Calculated properties

At the r²SCAN level, half-Heusler LiZnN shows a net magnetization of 0.00 Bohr magnetons per atom.
At the r²SCAN level, La5 Pd2 Sb1 (I4/mcm) (remark: the magnetic order is undecided) shows a net magnetization of 0.11 Bohr magnetons per atom.
According to r²SCAN, Bi4 Nb1 Ti4 (I4/m) (remark: the magnetic order is undecided) has a net magnetization of 0.20 Bohr magnetons per atom.
According to r²SCAN, Ce3 I3 P1 (I4_132) (remark: the magnetic order is undecided) has a net magnetization of 0.56 Bohr magnetons per atom.
At the r²SCAN level, Be1 Cu1 Ga1 Te3 (Cm) shows a net magnetization of 0.00 Bohr magnetons per atom.
At the r2SCANh level, AlTi2O5 (Cmcm) shows a net magnetization of 0.00 Bohr magnetons per atom.
At the r2SCAN+U level, Mn1 O8 W2 Y1 (Pc) shows a net magnetization of 0.00 Bohr magnetons per atom.
According to r²SCAN, Ca3 O12 Sr1 Ti4 (Pm) has a net magnetization of 0.00 Bohr magnetons per atom.
At the r²SCAN level, Ni4 Sn1 Zr1 (F-43m) shows a net magnetization of 0.11 Bohr magnetons per atom.
At the r²SCAN level, Fe2BeSi (I4/mmm) shows a net magnetization of 0.00 Bohr magnetons per atom.
At the r²SCAN level, Cr1 O28 Ti3 V8 (R-3) shows a net magnetization of 0.00 Bohr magnetons per atom.
According to r2SCAN+rVV10, I1 O1 Rb4 (P4/nmm) has a net magnetization of 0.00 Bohr magnetons per atom.